Crystal & Space group & Functional & Result \\
\hline
LaCrB4 & Pbam & r2SCAN & average volume per atom 11 Å3/atom \\
NaYSiS$_{4}$ & P2$_{1}$, No. 4 & r2SCAN & average volume per atom 23 Å3/atom \\
Y$_{8}$Ag$_{2}$Zn & C2/m, No. 12 & r2SCAN & V$_{zz}$ at the Ag nucleus -10.2 ×10²¹ V/m²; asymmetry parameter η of the Ag EFG tensor 0.58; V$_{zz}$ at the Zn nucleus 0.77 ×10²¹ V/m²; asymmetry parameter η of the Zn EFG tensor 0.01; Zn quadrupolar coupling magnitude 2.26 MHz; highest-frequency Zn NQR line 0.679 MHz \\
Pd$_{2}$PoO$_{4}$ & I4$_{1}$/a, No. 88 & r2SCAN & ⟨V$_{Bader}$⟩(Pd) 14.1 Å3; ⟨V$_{Bader}$⟩(Po) 14.9 Å3; ⟨V$_{Bader}$⟩(O) 10.6 Å3 \\
CsCdRhBr$_{6}$ & P312, No. 149 & r2SCAN+rVV10 & average net Bader charge per Cs atom 0.87 e; average net Bader charge per Cd atom 1.07 e; average net Bader charge per Rh atom 0.76 e; average net Bader charge per Br atom -0.45 e \\
ScCu$_{2}$Al$_{2}$ & I4/mmm, No. 139 & r2SCAN & CIE 1976 lightness 78; a* value 2; CIELAB b* 4; chroma in the CIE L*a*b* colour space 5 \\
Sc$_{4}$Rh$_{2}$Cu & R-3m, No. 166 & r2SCAN & first-neighbor distance r(Sc–Rh) 2.73 angstrom; first-neighbor distance r(Sc–Cu) 2.80 angstrom \\
CuFeF$_{6}$ & R-3, No. 148 & r2SCAN+U & ⟨V$_{Bader}$⟩(Cu) 7.0 Å3; ⟨V$_{Bader}$⟩(Fe) 7.0 Å3; ⟨V$_{Bader}$⟩(F) 13.5 Å3 \\
CsCrGe$_{2}$Br$_{8}$ & P-3, No. 147 & r2SCAN+U+rVV10 & effective mass of electrons in the (001) plane 1.5 m₀; electron effective mass along c 16 m₀ \\
InIr$_{2}$Te$_{3}$ & P-3m1, No. 164 & r2SCAN+rVV10 & orbital-resolved DOS at E$_{F}$ for In 5s (eV⁻¹ per In atom) 0.13; orbital-resolved DOS at E$_{F}$ for In 5p (eV⁻¹ per In atom) 0.22; orbital-resolved DOS at E$_{F}$ for Ir 5d (eV⁻¹ per Ir atom) 0.64; orbital-resolved DOS at E$_{F}$ for Te 5s (eV⁻¹ per Te atom) 0.015; orbital-resolved DOS at E$_{F}$ for Te 5p (eV⁻¹ per Te atom) 0.55 \\
Zr$_{5}$TiCo$_{6}$ & C2/m, No. 12 & r2SCAN & C$_{46}$ 1.2 GPa \\
C20H24N2 & P-1 & r2SCAN+rVV10 & average net Bader charge per C atom 0.09 e; average net Bader charge per H atom 0.03 e; average net Bader charge per N atom -1.29 e \\
Pd$_{3}$AgAu$_{3}$ & P6$_{3}$/m, No. 176 & r2SCAN & ρλ along the worst axis 15.8 ×10⁻¹⁶ Ω m² \\
MgRuIr$_{2}$ & P4/mmm, No. 123 & r2SCAN & first-neighbor distance r(Ru–Ir) 2.66 angstrom; nearest-neighbour spacing d(Mg–Mg) 2.75 angstrom \\
Fe$_{2}$NiCuN & P4/mmm, No. 123 & r2SCAN & magnetic moment 1.2 μB per atom \\
K$_{4}$IO$_{6}$ & R-3c, No. 167 & r2SCAN & magnetic moment 0.1 μB per atom \\